GGA-PBEsol gives a (001) superlattice of perovskite SrTiO3 and SrHfO3 (1 and 1 cation planes in turn, stress-free, space group Pc) (remark: not checked against measurements; its symmetry isn't settled) a calculated band gap of 2.59 eV.
BEEF-vdW on rescaled rev-vdW-DF2 geometries predicts that Ru(0001) with one Ru atom 2.1 Å below the surface replaced by Sb (remark: the same calculation in rev-vdW-DF2 missed its lab check on pure metals) has a substitution energy (Sb taken from gaseous SbH3 minus 3/2 H2, Ru returned to solid Ru) of -0.57 eV and a segregation energy (from the like site 4.2 Å deep, negative if this site is favored) of -0.06 eV.
PBEsol ΔSCF on r²SCAN+rVV10 geometries predicts that a Cl atom (in Cl3Ti; bonded to Ti, and to Ti of the surface) of the adsorbed product of the step O-H* + TiCl4 → O-TiCl3* + HCl on hydroxylated anatase TiO2(001), with 4.7 terminal OH per nm² (coverage 0.78 per nm²) (remark: its lab check passed, but had no case like this; the real surface's full reconstruction is left out; the product may have lower forms) has a core-level Cl 2p3/2 binding energy (from the vacuum level of the adsorbate-free surface, calibrated to one measured line) of 204.16 eV.
r²SCAN+rVV10 gives the reaction O-SiPh(OMe)2* + H2O → O-SiPh(OH)(OMe)* + MeOH (co-reactant's ligand exchange; following O-H* + SiPh(OMe)3 → O-SiPh(OMe)2* + MeOH; the grafted Si is bonded to one O of the surface) on hydroxylated α-cristobalite SiO2(101) with 4.9 single silanols per nm² (1.63 nm² slab cell) (remark: this method missed its lab check on barriers; a higher saddle may lie on the way) an activation barrier (from the adsorbed state) of 1.22 eV, a transition-state energy (relative to the separated reactants) of 0.41 eV and a reverse barrier (from the adsorbed products) of 1.09 eV.
r²SCAN + T-matrix and Boltzmann transport gives molybdenum on the boron site (Mo_B) in boron nitride (F-43m) (q = +1, S = 2/2, without phonon–carrier scattering, n_def = 1×10²⁰ cm⁻³) (remark: this method missed its lab check on dopants that give free carriers; leaves out scattering by the defect's spin or reorientation) a lattice thermal conductivity at 300 K (with only the defect's mass change) of 339 W/(m K).
HSE06 (relaxed in HSE06) gives H interstitial in amorphous In-Ga-Zn-O (In:Ga:Zn = 5:1:6) (site-averaged, Fermi level at the conduction band minimum (n-type limit), ½H2 reference) (remark: a learned potential made the glass; not checked against measurements; some of its traps are shallow in r2SCAN, and may ionise in a larger cell) a formation energy (charge -1) of 0.64 eV.
PW6B95-D3(BJ)//ωB97X-D3(BJ) predicts that the gas-phase association complex of WCl5 and Si(OH)(CH3)(OSiH3)2 preceding formation of W(OSi(CH3)(OSiH3)2)Cl4 with loss of HCl (doublet; second reactant: a molecular model of a silanol beside a methyl; surface modeled: a low-k organosilicate) (remark: not checked against measurements; strong spin-orbit coupling is left out) has an enthalpy at 298 K relative to the separated reactants of -89.0 kJ/mol.
transition-state theory on rev-vdW-DF2//r²SCAN+rVV10 gives Mo(CO)6 adsorbed on a full inhibitor layer of (dimethylamino)trimethylsilane (bound by SiMe3(NMe2) → SiC5H14N* + ½ H2; 2.0 per nm²), less one molecule per cell, on bare Mo(110) (1.54 nm² cell) (remark: not checked against measurements; the adsorbed molecule has taken so much charge that it has all but reacted; with estimated vibrations) a Arrhenius activation energy of molecular desorption (250 °C) of 5.34 eV, a log10 of the rate constant of molecular desorption in s⁻¹ (150 °C) of -43.1, a log10 of the rate constant of molecular desorption in s⁻¹ (250 °C) of -30.9 and a log10 of the rate constant of molecular desorption in s⁻¹ (350 °C) of -22.7.
harmonic transition-state theory on RPBE//rev-vdW-DF2 gives the reaction CHCHCHCHC* → CHCHCHCH* + C* on the Si-terminated tetragonal MoSi2(112) surface (remark: the surface itself rearranges; the barrier may be too low, as DFT didn't follow the whole path; the saddle is mainly another motion than the bond's breaking) a log10 of the forward rate constant in s⁻¹ (200 °C) of -9.6, a log10 of the forward rate constant in s⁻¹ (300 °C) of -5.4, a log10 of the forward rate constant in s⁻¹ (400 °C) of -2.4 and a log10 of the backward rate constant in s⁻¹ (300 °C, per site at unit coverages) of 3.3.
scalar-relativistic PBE0 gives an isolated pair of neutral Ti and Fe atoms (lowest electronic state found, relative to the separate atoms) (remark: not checked against measurements) an interaction energy (1.1 Å apart) of 25.82 eV, an interaction energy (1.2 Å apart) of 12.56 eV, an interaction energy (1.3 Å apart) of 5.137 eV, an interaction energy (1.4 Å apart) of 1.333 eV and an interaction energy (1.5 Å apart) of -0.338 eV.
r²SCAN gives an In atom (neighbours O at 2.06, 2.13, 2.19, 2.26 and 2.34 Å; nearest metal In at 3.04 Å; 2.49 Å from the defect) at an O vacancy (charge +1; the missing O was bonded to 4 In; nearest metals In at 1.9 Å, In at 2.3 Å, In at 2.5 Å, In at 2.7 Å and In at 3.6 Å) in amorphous oxide with a metal composition of In:Ga:Zn = 2:1:1 (remark: a learned potential made the glass; this form is never the stable one in HSE06) a net s spin on the atom (in its PAW sphere) of 0.006 electrons, a net p spin on the atom (in its PAW sphere) of 0.005 electrons and a net d spin on the atom (in its PAW sphere) of 0.003 electrons.
RPBE ΔSCF on r²SCAN+rVV10 geometries gives a Cl atom (bonded to 3 W of the surface; one of 3 alike) of reacted Si2Cl6 (split into ClSi (on W), Cl2Si (on W) and 3 × Cl (on W)) on clean (110) surface of tungsten (adsorbed at an areal density of 0.88/nm²) (remark: its lab check passed, but had no case like this; other products may be lower) a core-level Cl 2p3/2 binding energy (from the Fermi level, calibrated to one measured line) of 199.65 eV.
r²SCAN+rVV10 with HSE06 band edges predicts that manganese on the tungsten site (Mn_W) in tungstenite (tungsten(IV) sulfide) (P63/mmc) (remark: a charge may not be stable; a further charge may be stable; this method missed its lab check) has a lowest stable charge of -2 e.
PBEsol ΔSCF on r²SCAN geometries predicts that an interstitial technetium atom (Tc_i) in elemental silicon-I (charge +1, atom: Si with 4 Si at 2.33 to 2.40 Å and 1 Tc at 2.43 Å, 2.4 Å from the defect) (remark: such values missed their lab check; one k-point can split like atoms by about 0.3 eV; the frozen core may make Si's shifts 10 to 20% too large) has a core-level Si 2p binding-energy shift (relative to the perfect crystal) of 0.54 eV.
binary-encounter-Bethe (BEB) theory on Hartree-Fock orbitals with an ωB97M-V threshold predicts that gaseous SrH (name: strontium monohydride) (remark: not checked against measurements) has a total electron-impact ionization cross section at 50 eV of 7.04 Å², a total electron-impact ionization cross section at 70 eV of 6.15 Å², a total electron-impact ionization cross section at 100 eV of 5.12 Å², a total electron-impact ionization cross section at 200 eV of 3.29 Å², a total electron-impact ionization cross section at 500 eV of 1.65 Å² and a total electron-impact ionization cross section at 1000 eV of 0.941 Å².
rev-vdW-DF2 gives N/RhSi(011) with Si termination (MnP-type, b < a < c setting) (simulation cell of 1.58 nm² in the surface plane) (remark: not checked against measurements; the surface itself rearranges; at best metastable in rev-vdW-DF2; may be far too high, as forms that rebuild the surface were set aside) a mean formation energy per adsorbate (12.6 per nm², against N2(g)) of 0.61 eV.
PBE0-D3(BJ)//ωB97X-D3(BJ) predicts that the gas-phase dissociation RuCpMe(CO)2 → RuCp(CO)2 + CH3 (remark: not checked against measurements) has a bond dissociation energy at 0 K of 2.27 eV.
r²SCAN+rVV10 predicts that diethyl disulfide adsorbed on a-HfO2 with an OH site density of 6.7 sites/nm² (lateral cell area: 1.19 nm²) (remark: not checked against measurements; one patch of a glass that a learned potential made) has a molecular adsorption energy (negative if bound) of -1.25 eV.
LAK on r²SCAN geometries gives an O atom (bonded to 2 In and 1 Ga; 2.90 Å from the defect) at an O vacancy holding one H (charge +1; as H on metal; the missing O was bonded to 3 In and 1 Zn; nearest metals Zn at 2.0 Å, In at 2.0 Å, In at 2.7 Å, In at 3.1 Å and Ga at 3.3 Å) in amorphous InGaZnO4 (cooled at 3 K/ps) (remark: such values missed their lab check; a learned potential made the glass) a quadrupole coupling C_Q of ¹⁷O of 5.60 MHz.
B2GP-PLYP-D3(BJ)//ωB97X-D3(BJ) gives gaseous tBuI (name: tert-butyl iodide) a vertical ionization energy of 8.94 eV and an adiabatic ionization energy of 8.77 eV.
transition-state theory on r²SCAN+rVV10 gives the reaction Ru(cymene)(chd) → Ru(cymene)* + chd (Ru(cymene)(chd) = (1,3-cyclohexadiene)(p-cymene)ruthenium) on AlN(0001) with 0.75 ML NH2 + 0.25 ML NH3 on the surface Al atoms (lateral cell area 1.00 nm², under 10 Pa of gas) (remark: this method missed its lab check on sticking probabilities; a lower path may exist; an upper limit; from a constrained structure, not a true saddle; the polar slab has an unscreened field; with estimated vibrations) a log10 of the reaction probability per collision (250 °C) of -26.7.
ωB97M-V//ωB97X-D3(BJ) predicts that the gas-phase ion-pair formation e⁻ + BCl2(NCO) → BCl(NCO)⁺ + Cl⁻ + e⁻ (remark: not checked against measurements) has a thermochemical threshold energy at 0 K of 8.37 eV.
HSE06-D3(BJ)//r²SCAN+rVV10 gives tetrakis(ethylmethylamido)hafnium adsorbed on a-MoO3 surface (4.1 OH nm⁻²) representing the native oxide of molybdenum (lateral cell area: 1.46 nm²) (remark: not checked against measurements; an electron probably moves on adsorption; one patch of a glass that a learned potential made) a molecular adsorption energy (negative if bound) of -2.11 eV.
HSE06 ΔSCF on r²SCAN+rVV10 geometries predicts that a Zr atom (in C4H13N2OZr; bonded to 2 N and O, and to 2 O of the surface) of the adsorbed product of the step O-Zr(NMe2)3* + H2O → O-Zr(NMe2)2(OH)* + HNMe2 (earlier: Zr(NMe2)4 binds at O-H and loses NMe2 as HNMe2) on hydroxylated monoclinic ZrO2(-111) surface (4.5 bridging OH/nm²) (adsorbed at an areal density of 0.75/nm²) (remark: its lab check passed, but had no case like this; the product may have lower forms; less sure for a transition metal in a compound) has a core-level Zr 3d5/2 binding-energy shift (relative to the substrate's own line) of -0.56 eV.
transition-state theory with Eckart tunneling on PW6B95-D3(BJ)//ωB97X-D3(BJ) gives the exchange reaction WCl6(g) + SiH2I2(g) → WCl5I(g) + SiH2ClI(g) (remark: not checked against measurements) a log10 of the rate constant in cm³ molecule⁻¹ s⁻¹ (100 °C, high-pressure limit) of -33.1, a log10 of the rate constant in cm³ molecule⁻¹ s⁻¹ (200 °C, high-pressure limit) of -29.3, a log10 of the rate constant in cm³ molecule⁻¹ s⁻¹ (300 °C, high-pressure limit) of -26.8 and a log10 of the rate constant in cm³ molecule⁻¹ s⁻¹ (400 °C, high-pressure limit) of -25.0.
CCSD(T)//ωB97X-D3(BJ) predicts that the H-loss channel forming GaH(AsH3)⁻ in DEA to gaseous GaH2(AsH3) (remark: not checked against measurements) has a thermochemical threshold energy at 0 K of 1.61 eV.
GGA-PBEsol gives an interstitial copper atom (Cu_i) in bixbyite diindium trioxide (Ia-3) (at the energy minimum of the migration path) (remark: not checked against measurements) a lowest principal value of the elastic dipole (positive if it expands the crystal) (charge +1, Fermi level at the valence band top) of 7.3 eV, a middle principal value of the elastic dipole (positive if it expands the crystal) (charge +1, Fermi level at the valence band top) of 13.6 eV and a highest principal value of the elastic dipole (positive if it expands the crystal) (charge +1, Fermi level at the valence band top) of 14.0 eV.
HISS predicts that a C dangling bond (backed by three Si) with added SH near the interface of SiO2 on the polar faces of 4H-SiC (0.9 Å into the 4H-SiC from interface 2, the C face, (000-1), of 4H-SiC against SiO2) (remark: one site in one model; a lower structure may be missing; the same calculation in HSE06 missed its lab check) has a transition level above valence band of 4H-SiC (+1/0) of 0.57 eV.
LDA gives monoclinic Hf0.5Zr0.5O2 (P21/c) alloyed with Si at 3.12% of the metal sites (fully relaxed Zr16Hf15SiO64 supercell, one special quasi-random structure) (remark: not checked against measurements) an energy relative to the polar Pca21 phase of -40.8 meV per formula unit.
PBEsol ΔSCF on HSE06 geometries gives the mean line of the regular O atoms inside the amorphous La2O3 in a stack of amorphous La2O3 on an amorphous HfO2 substrate (remark: one small model of the interface) a core-level O 1s binding energy (from the valence band maximum of amorphous La2O3, calibrated to one measured line) of 527.84 eV.
r²SCAN-D4/SMD//B3LYP-D4 predicts that the aqueous reaction HCl + Hf(OH)3(NH2) → NH3 + HfCl(OH)3 (undissociated molecules at 1 mol/L in pure water, no explicit solvent) (remark: checked against only a few measurements) has a Gibbs energy of reaction at 25 °C of -119.3 kJ/mol.
rev-vdW-DF2 predicts that the reaction Rh(CH3)(PF3)2* + H* → Rh(PF3)2* + CH4* on the Rh(111) surface (remark: this method missed its lab check) has an activation barrier from the separately adsorbed reactants of 0.63 eV.